DFT results

Q: What does HSE give for interstitial Ti (Ti_i) in orthorhombic O2 Zr1 (Pca2_1) (chemical potentials referenced to the elemental phases) (remark: a lower state may be missing; a hybrid suits this metal reservoir poorly; not checked against measurements)?
A: The formation energy with Fermi level in mid gap is -0.42 eV, the most stable charge with Fermi level in mid gap is 4 e, the formation energy with Fermi level at valence band top (charge +4) is -11.48 eV, the formation energy with Fermi level at valence band top (charge +3) is -8.71 eV, the formation energy with Fermi level at valence band top (charge +2) is -5.23 eV and the formation energy with Fermi level at valence band top (charge +1) is -1.05 eV.

Task: estimate the HSE result for C-site Ru (Ru_C) in 3C-SiC (F-43m) (chemical potentials referenced to the elemental phases) (remark: a hybrid suits this metal reservoir poorly; not checked against measurements).
Answer: formation energy with Fermi level in mid gap 4.78 eV, most stable charge with Fermi level in mid gap 0.00 e, formation energy with Fermi level at valence band top (charge +2) 3.34 eV, formation energy with Fermi level at valence band top (charge +1) 3.91 eV and formation energy with Fermi level at valence band top (charge 0) 4.78 eV